Simulation summary

| Crystal | Space group | System | Functional | Result |
|---|---|---|---|---|
| marcasite-type nickel diarsenide | - | (100) face, 9.3 Å thick | DFT (r2SCAN) | density of states within about 0.2 eV of the Fermi level 0.286 states/eV per atom |
| Ni3Co | P63/mmc | (0001) face, 4.0 Å thick | DFT-PBEsol | density of states within about 0.2 eV of the Fermi level 1.553 states/eV per atom; spin polarisation near the Fermi level -76.58 %; largest spin moment on one atom 1.799 μB |